DFT results

| formula | space group | experimental value | theory | remark | heat of formation [eV/atom] |
|---|---|---|---|---|---|
| Sr2HfSnO6 | I4/m | - | DFT-PBEsol | doubtful: it includes the strain energy of another functional's geometry | -2.87 |
| GaSe | P63/mmc | GaSe (phase not stated): formation enthalpy -158.99 kJ/mol (298 K) | DFT (LDA) | doubtful: it includes the strain energy of another functional's geometry | -0.32 |
| Hf4Nb | P-3m1 | - | SCAN | doubtful: it includes the strain energy of another functional's geometry | 0.11 |
| K5Cd2As3 | I4/mmm | - | PET-OMat-S (machine-learned potential) | - | -0.25 |